Task: estimate the r2SCAN result for a $\mathrm{Pt_{Cu}}$ center in sulvanite-type copper vanadium telluride [P$\bar{4}$3m, No. 215] (substituted fraction x = 1/12).
Answer: theoretical largest gap near E$_{F}$ 0.558 eV and theoretical E$_{LUMO}$ − E$_{HOMO}$ 0.000 eV

Task: estimate the HSE06 result for a (101)-oriented surface of V$_{8}$Cr [I4/mmm, No. 139] (t$_{film}$ = 5.6 Å) (remark: doubtful: it includes the strain energy of another functional's geometry).
Answer: surface energy per unit area 2.88 J/m2

Q: What does HSE06 give for BaSrRh6Zn4 [P6/mmm]?
A: The bulk elastic modulus is 116 GPa.

Task: estimate the r2SCAN result for a (100)-oriented surface of CaMg$_{2}$Cu$_{4}$ [I4/mmm, No. 139] (t$_{film}$ = 6.6 Å).
Answer: theoretical band gap E$_{g}$ 0.00 eV

Task: estimate the PBEsol result for Nb4Ir5Zn [P4/mmm].
Answer: density of states within about 0.2 eV of the Fermi energy 0.789 states/eV per atom, shear modulus (VRH average) 110.6 GPa, Young's modulus (Voigt–Reuss–Hill average) 291.7 GPa, single-crystal elastic constant C11 432.3 GPa, single-crystal elastic constant C12 141.7 GPa and single-crystal elastic constant C13 221.4 GPa

Task: estimate the r2SCAN+D3(BJ) result for a $\mathrm{I_{Te}}$ center (site 1 of 4) in Hf$_{3}$S$_{2}$Te$_{4}$ [P3m1, No. 156] (substituted fraction x = 1/16).
Answer: density of states within about 0.4 eV of the Fermi energy 0.251 states/eV per atom

Task: estimate the r2SCAN result for Ta substituting for Sc in ScNi2Al2 [P4/nmm] (1 in 8).
Answer: unit cell dimension a 3.790 Å, lattice constant c 10.33 Å, average nearest-neighbor distance at the 16-coordinate dopant site 3.032 Å and change in average atomic volume -1.064 %

Task: estimate the PBEsol result for a neutral Mg-on-Ge antisite in MgRu2Ge2 [P4/mbm] (30-atom cell).
Answer: density of states within about 0.4 eV of the Fermi energy 0.401 states/eV per atom

Task: estimate the PET-OMat-S (machine-learned potential) result for Sc$_{2}$SiSe [R$\bar{3}$m, No. 166].
Answer: cell volume per atom 20.7 Å³/atom

Task: estimate the r2SCAN result for a $\mathrm{Al_{i}}^{×}$ center in Sc$_{4}$Pd$_{2}$Al [R$\bar{3}$m, No. 166] (supercell size: 28 atoms).
Answer: density of states within about 0.4 eV of the Fermi energy 0.684 states/eV per atom

Task: estimate the r2SCAN result for a neutral In-on-Y antisite (site 3 of 4) in Y6ScInN8 [P2/m] (32-atom cell, from the pure elements).
Answer: formation energy 4.22 eV

Task: estimate the r2SCAN+D3(BJ) result for Cs$_{2}$PdSe$_{2}$ [Pbam, No. 55].
Answer: formation energy from the elements -1.05 eV atom⁻¹